{"formula": "fluorinated wurtzite ZnO(10-10), with 11.9 F per nm²", "case": "ligand transfer F* + SiF3Cl → Cl* + SiF4, which hands Cl to a top Zn atom (originally bonded to 4 F and 1 O), 1.34 nm² cell", "xc": "r2SCAN+rVV10", "remark": "other bonds change too; the product has a lower form; the surface is metastable, as it has a lower form", "length of the newly formed Cl-Zn bond in the product [Å]": 2.31}